S3Se5Ti3Zr (Cm) / LDA (remark: doubtful: the average over energy may be far from the value at the Fermi level itself, and can even change the other way) / electronic density of states near the Fermi level (within about 0.4 eV) 0.335 states/eV per atom
CdKO2Rb (I4mm) / mBEEF / E_f -1.3 eV atom⁻¹